DFT results

When the (11-20) surface of hexagonal-diamond Ge (P63/mmc) (6.0 Å film, hydrogen-capped) is calculated with DFT (PBEsol), the surface formation energy with respect to the bulk and H2 molecules is 0.363 J/m2. When the (11-20) facet of SiGe (R-3m) (H-passivated thin film, t = 7.9 Å) is calculated with DFT (PBEsol), the surface formation energy with respect to the bulk and H2 molecules is 0.254 J/m2. We ran DFT-LDA on the (110) surface of 3C-SiC (F-43m) (4.6 Å film, hydrogen-capped) and found that its surface formation energy with respect to the bulk and H2 molecules is -0.233 J/m2. When the (10-10) facet of 2H-Si (H-passivated thin film, t = 16.7 Å) is calculated with DFT (PBEsol) (remark: doubtful: it includes the strain energy of another functional's geometry), the surface formation energy with respect to the bulk and H2 molecules is 0.180 J/m2. We ran PET-MAD-S 1.6 (machine-learned potential) on the (10-10) surface of lonsdaleite (C) (P63/mmc) (8.7 Å film, hydrogen-capped) and found that its surface formation energy with respect to the bulk and H2 molecules is -0.642 J/m2.